Simulation summary

crystal; space group; system; theory; remark; change in relaxed ideal work of fracture per Re atom (energy at the new surface minus that in the bulk, negative if embrittling) [eV]; change in relaxed work of separation ΔW_sep/W_sep,0 relative to the pure crystal [%]
Cu; Fm-3m, no. 225; decohesion at a (111) layer of rhenium atoms substituting for copper, rhenium sheet concentration 4.52/nm², equivalent to 1 in every 4 primitive planar cells, neutral supercell, split at an interlayer distance of 2.06 Å; r²SCAN+rVV10 on r²SCAN geometries; the same calculation in r2SCAN missed its lab check; 0.43; 8.3